r2SCAN+rVV10//rev-vdW-DF2 predicts that the decomposition CH3C(CH2)CH3* → CH3C(CH)CH3* + H* over Al-terminated γ-TiAl(110) (remark: not checked against measurements; the slab's lower magnetic state isn't used) has a reaction energy with each species adsorbed separately of -0.35 eV. r2SCAN gives the Pt_{Si}-H_{i} complex in diamond cubic Si (net spin 0 μB at charge +1 and 1 μB at charge 0) (remark: this method missed its lab check) a (+/0) thermodynamic transition level above the valence band edge of 0.16 eV and a (+/0) thermodynamic transition level below the conduction band edge of 0.61 eV. PBEsol predicts that S substituting for Al at the Σ3 (112)[1-10] symmetric tilt grain boundary in CsCl-type RhAl (one solute atom per 0.87 nm²) (remark: not checked against measurements) has a lowest segregation energy, referenced to a substitutional site in bulk RhAl (negative values favour segregation) of -1.15 eV. r2SCAN+rVV10 gives the reaction C6H6N* + H2 → aniline + H* at a full inhibitor layer of aniline (bound by aniline → C6H6N* + ½ H2; 2.0 per nm²) on bare W(110) slab (1.48 nm² cell) (remark: the saddle covers only part of the step) an atoms-in-molecules (AIM) charge of the reacting N atom at the transition state of -1.18 e. r2SCAN with HSE06 band edges predicts that an O_{C} center in cubic diamond (C) (remark: a lower state may be missing) has a ZPL (e⁻ capture at q = +1) of 3.19 eV, a dFC (electron capture, initial charge state +1) of 1.17 eV, a mean phonon energy of the q → q − 1 electron-capture transition with q = +1 of 55 meV, a Huang–Rhys factor S (lower bound, electron capture, q = +1) of 21.3, a classical ΔEb for nonradiative electron capture at charge +1 of 0.87 eV and a FWHM at 300 K of the luminescence from electron capture by a centre of charge +1 of 0.67 eV. r2SCAN+rVV10 gives the reaction 1/2 Cl2(g) → Cl(surface) on initially clean InP(110) after adsorption of 2.7 Cl atoms per nm² (1.47 nm² cell) (remark: this method missed its lab check on metals; a rebuilt layer, which a real surface needn't reach) a mean reaction energy between zero coverage and this coverage of -1.88 eV and an avg. reaction energy, initial coverage 1.4 nm⁻², final coverage as stated of -2.06 eV. r2SCAN gives the Hf_{Si}-H_{i} complex in α-quartz SiO2 (net spin 1 μB at charge 0 and 0 μB at charge -1, in a metastable form at charge -1) (remark: one charge is never the lowest (negative U); such energies were too low in their lab check) a vertical transition energy for radiative electron capture, initial charge state 0 of 0.96 eV, an E_opt (vertical), electron photoionization to the conduction band from charge -1 of 4.84 eV, a vertical emission energy for radiative hole capture at charge state -1 of 1.76 eV and an E_abs for hole photoemission to the valence band from q = 0 (vertical) of 5.65 eV. r2SCAN+rVV10 gives one He atom in carbon-doped oxide (SiCOH) with one CH3 per Si (amorphous Si22C22O33H66 model) (at one cell's lowest site, centred 2.59 Å from the nearest atom of the undisturbed glass, closest contact He to H 2.63 Å) (remark: not checked against measurements; the glass is a bond-switching model) a dissolution energy (referenced to the free gas, negative if favorable) of -0.02 eV and a vibrational zero-point contribution to the solution energy E_sol of 0.02 eV. BEEF-vdW on rescaled rev-vdW-DF2 geometries gives Co/Si-terminated CoSi(100) with one Si atom in the outermost plane replaced by In (remark: the same calculation in rev-vdW-DF2 missed its lab check on pure metals) an E_segr from a like site at 4.4 Å depth to this site (negative if exothermic) of -2.07 eV. ωB97X-D3(BJ) gives gaseous Rh(EtCp)(C2H4)⁺ (doublet, cation of: (ethylcyclopentadienyl)(ethylene)rhodium) a stockholder (Hirshfeld) charge on Rh of 0.48 e, a stockholder (Hirshfeld) charge on the ethylcyclopentadienyl ligand of 0.39 e, an ethylene ligand charge (Hirshfeld) of 0.14 e, an unpaired spin population on rhodium from Hirshfeld analysis of 0.63, a Hirshfeld spin population on the ethylcyclopentadienyl ligand of 0.25 and a Hirshfeld spin population on the ethylene ligand of 0.11. RPBE predicts that B2H6 adsorbed on bare NiSi(010), in the setting Pnma, whose b is the shortest axis (coverage 0.89 per nm², intact) (remark: the thin slab distorts; the surface is metastable, as it has a lower form; at best metastable, as a reacted form is lower in r2SCAN+rVV10; a bond of the surface opens) has a shortest H_ads–Ni_surf bond distance of 1.63 angstrom. PBEsol gives a Mo_{Ta} center in body-centered cubic Ta (remark: this method missed its lab check) an Ω_rel of -2.7 Å^3, a slope of the defect formation energy versus biaxial strain in the (110) plane (tensile positive) of 33 meV/% and a strain derivative of the defect formation energy under uniaxial tension along [100] of 9 meV/%. r2SCAN predicts that Sc migration by the vacancy mechanism in α-Al2O3 (space group R-3c) (path: the lowest for long-range travel, on Al's site, paired with a vacancy of Al, charge -3) (remark: a rival form or path lies close; not checked against measurements) has a minimum eigenvalue of ΔPij = Pij(saddle) − ⟨Pij(ground state)⟩, averaged over orientations, P being the elastic dipole tensor (positive for expansion) of -0.6 eV, a middle eigenvalue of ΔP = P_saddle − ⟨P_ground state⟩, with ⟨ ⟩ the average over orientations (positive for lattice expansion) of 9.3 eV and a largest eigenvalue of ΔPij = Pij(saddle) − ⟨Pij(ground state)⟩ averaged over orientations (positive for lattice expansion) of 14.5 eV. RPBE ΔSCF on r2SCAN+rVV10 geometries predicts that a C atom (bonded to 3 H and C; one of 4 alike) of gaseous bis(acetylacetonato)palladium (Pd(acac)2) (isolated molecule) (remark: its lab check passed, but lacked some of these elements) has a C 1s CEBE (vs. vacuum, calibrated to one measured line) of 290.47 eV and a shift in C 1s core ionisation energy relative to carbon attached to 4 H in CH4 gas of -0.37 eV. r2SCAN+rVV10 gives (111)-oriented polar orthorhombic Hf0.5Zr0.5O2 (space group Pca2_1) between short-circuited (0001)-oriented ruthenium electrodes (6 cation planes thick, ordered alloy, hcp Ru strained to fit the film, abrupt single-domain model, polarization counted from cubic fluorite, with 1/4 O added for each outermost cation at its top interface, polarized toward the top interface) (remark: not checked against measurements) an out-of-plane polarization Pz of the film's central structure, evaluated at zero field with cubic fluorite as the reference of 34.2 μC/cm2, an electric displacement field (D) at the film midplane of 34.7 μC/cm2, an out-of-plane strain at the film centre with respect to bulk constrained to the same in-plane lattice of 0.0 % and an average out-of-plane polar displacement of cations relative to anions in the bulk of 0.17 angstrom. LAK predicts that a TiN(001)/a-Ta2O5/TiN(001) MIM stack with an additional O areal density of 5.2 nm⁻² (remark: one small model of the interface) has an areal Bader electron transfer to the metal gate (positive = gate gains electrons) of -5.57 per nm². transition-state theory on ωB97M-V//PBE0-D3(BJ) with Lindemann falloff gives the gas-phase reaction Hf(N(CH3)2)3Cp → HfH(N(CH3)2)2Cp + CH3NCH2 (remark: this method missed its lab check on main-group rates) a log10 of the rate constant in s⁻¹ at 300 °C in 100 Pa of N2 of -4.8. r2SCAN-D4//ωB97X-D3(BJ) gives gaseous RuI2 (name: ruthenium diiodide) (remark: not checked against measurements; probably a little low, as the bonds to iodine come out too short) a vertical EA of 2.67 eV and a VDE of the anion of 2.74 eV. r2SCAN+rVV10 gives ZrO2 with the monoclinic P21/c structure, Er acceptors on 12.5% of the cation sublattice, O-site vacancies (3.12%) providing charge compensation (stress-free, one quasi-random Zr28Er4O62 cell) (remark: not checked against measurements) a Hill-averaged bulk modulus of 180 GPa and a shear modulus G (VRH) of 85 GPa. r2SCAN ΔSCF on r2SCAN+rVV10 geometries gives a Hf atom (in Cl3Hf; bonded to 3 Cl, and to 3 O of the surface) of the adsorbed product of the step HfCl4 → HfCl3* + Cl* on clean rutile TiO2(110) (coverage 0.87 per nm²) (remark: not checked against measurements; the product may have lower forms; less sure for a transition metal in a compound) a shift in Hf 4f7/2 core ionisation energy relative to hafnium attached to 4 Cl in HfCl4 gas of -1.71 eV, an initial-state component of the Hf 4f7/2 binding energy shift with respect to Hf coordinated by 4 Cl atoms in gaseous HfCl4 of -0.30 eV and a final-state contribution to the Hf 4f7/2 core-level shift relative to Hf bonded to 4 Cl in gas-phase HfCl4 of -1.41 eV. PBEsol predicts that Mg-Zr co-doped h-BN-like AlN (12.5% Mg, 12.5% Zr of cation sites), constrained to be planar (stress-free, one quasi-random Al36Mg6Zr6N48 cell) (remark: not checked against measurements) has a total energy difference with respect to the wurtzite phase of 84.2 meV per formula unit. HSE06 gives a Co_{C} center in 4H-SiC (on the 2a site with 4 Si neighbours at a mean 1.89 Å) (remark: a charge may not be stable; this method missed its lab check on levels) a 0–0 transition energy for hole capture starting from charge state 0 of 2.28 eV, a relaxation energy for hole capture in charge state 0 of 0.58 eV, an average phonon energy ⟨ħω⟩ for hole trapping at a defect of charge 0 of 59 meV, a lower limit on the Huang–Rhys factor for hole capture by a center of charge 0 of 9.9, a classical energy barrier for hole capture by multiphonon emission at charge 0 of 1.25 eV and a PL peak position for radiative hole capture by the 0 charge state of 1.71 eV. PBE0-D3(BJ)//ωB97X-D3(BJ) predicts that the gas-phase dissociative ionization e⁻ + SiF3(SMe) → SiF2(SMe) + F⁺ + 2 e⁻ (remark: not checked against measurements) has a thermodynamic threshold energy at 0 K of 24.01 eV. r2SCAN on HSE06 geometries predicts that F on O's site next to interstitial H in HfZrO4 (space group Pc) (polar orthorhombic phase, Hf and Zr in alternate (001) planes, charge -1, spin 1/2, on the O site with 1 Hf and 2 Zr at a mean 2.11 Å, about C1 symmetry, nucleus: Zr with 6 O at 2.12 to 2.48 Å, 1 F at 2.15 Å and 1 H at 2.16 Å, with the most spin) (remark: hardly checked against measurements for such a metal; this charge is never the stable one; much of the isotropic part may be the PAW potential's error; the isotropic part is numerically unsure by about 3 MHz; the orbital term is left out, and may be large; the isotropic part lacks core polarization; in a test radical the isotropic part was over 25% off the all-electron value) has an a_iso(⁹¹Zr) of 19.1 MHz. PBE0-D3(BJ)//ωB97X-D3(BJ) gives the gas-phase dissociative ionization e⁻ + Si(tBu)F2 → SiF2 + tBu⁺ + 2 e⁻ (remark: not checked against measurements) a thermodynamic threshold energy at 0 K of 8.21 eV. r2SCAN+rVV10//rev-vdW-DF2 gives the reaction Ru(CH2CHCHCH2)(CO)3(g) + 11 O3(g) → Ru(s) + 4 CO2(g) + 3 CO(g) + 11 O2(g) + 3 H2O(g) (remark: this method missed its lab check, putting depositions too far uphill) a reaction energy without zero-point or thermal corrections of -40.20 eV, a ΔG at 200 °C with each gas at 1 bar of -46.31 eV, a ΔG at 300 °C with each gas at 1 bar of -47.60 eV and a ΔG at 400 °C with each gas at 1 bar of -48.85 eV. ωB97M-V/SMD//B3LYP-D4 with no outer waters gives [Ru(HO2)2(OH)(H2O)3](aq) (octahedral, doublet, ligand bound by 2 O, protonated at O ×2; ligand, in any protonation state: peroxide) an IAO charge on Ru of 1.28 e, an IAO fragment charge averaged over the HO2 ligands of -0.58 e, an average H2O ligand charge (IAO) of 0.15 e, an IAO partial charge of the OH ligand of -0.55 e, a maximum hydrogen IAO charge of 0.436 e and an unpaired spin population on the Ru atom of 0.84. r2SCAN ΔSCF on r2SCAN+rVV10 geometries predicts that a C atom (bonded to 2 H and 2 C; level with the adsorbate-free surface's top heavy atom) of intact adsorbed BuSH on amorphous HfO2 with 6.7 OH per nm² (coverage 0.84 per nm²) (remark: its lab check passed, but had no case like this; one small patch, and a learned potential made the glass) has a BE(C 1s) relative to E_vac of the surface prior to adsorption (single-line experimental calibration) of 289.37 eV. PBE0-D3(BJ)//ωB97X-D3(BJ) gives the gas-phase dissociative electron attachment e⁻ + Nb(vinyl)F4 → Nb(vinyl)F3⁻ + F (remark: not checked against measurements; a ground state's spin is unsure) a thermodynamic threshold energy at 0 K of 3.99 eV. PBEsol on HSE06 geometries gives the F_{O}-V_{In} complex in bixbyite In2O3 (space group Ia-3) (charge -1, spin 1/2, on the In site with 6 O at a mean 2.19 Å, about C1 symmetry, nucleus: In with 6 O at 2.11 to 2.27 Å, 2.27 Å from the atom with the most spin) (remark: this charge is never the stable one) a Voronoi atomic spin population ρ of -0.006 electrons. transition-state theory on ωB97M-V//r2SCAN+rVV10 (no better than guessing on published processes) predicts that the initial uptake of HfCl4 after the inhibitor trimethoxy(propyl)silane (100 Pa; a full layer wherever it stays) on Si(100)-(2×1) with H-Si-Si-H dimers versus OH-terminated amorphous SiO2 (4.1 groups/nm²) (precursor at 10 Pa) (remark: r2SCAN+rVV10 missed its lab check on sticking probabilities; first steps on ideal surfaces, not a film's selectivity; one patch of a glass that a learned potential made; the limits are for a further step that takes 1 s or no time; the slab has a lower form; this approach missed its lab check on selectivity) has a lower bound on log10 of the uptake rate on hydrogen-terminated silicon relative to SiO2 at 150 °C of -20.3, a lower bound on log10 of the uptake rate on hydrogen-terminated silicon relative to SiO2 at 250 °C of -17.3, a lower bound on log10 of the uptake rate on hydrogen-terminated silicon relative to SiO2 at 350 °C of -15.1, an upper limit on the base-10 logarithm of the ratio of precursor uptake rates on hydrogen-passivated silicon versus SiO2 at 150 °C of -13.4, an upper limit on the base-10 logarithm of the ratio of precursor uptake rates on hydrogen-passivated silicon versus SiO2 at 250 °C of -11.7 and an upper limit on the base-10 logarithm of the ratio of precursor uptake rates on hydrogen-passivated silicon versus SiO2 at 350 °C of -10.5. LAK on r2SCAN geometries predicts that a Ga atom (neighbours O at 1.79, 1.80 and 1.90 Å; H at 1.62 Å; nearest metal Zn at 3.00 Å; 1.62 Å from the defect) at an O vacancy holding two H (charge 0; as two H on metals; the missing O was bonded to 2 Ga and 1 Zn; nearest metals Ga at 1.7 Å, Ga at 1.9 Å, Zn at 2.0 Å, Zn at 3.8 Å and In at 3.9 Å) in InGaZnO4 with an amorphous structure (remark: such values missed their lab check; a learned potential made the glass; the sign means little, as η is near 1) has a ⁷¹Ga NMR quadrupolar coupling parameter C_Q of 17.0 MHz and an asymmetry parameter η of the electric field gradient tensor of 0.98.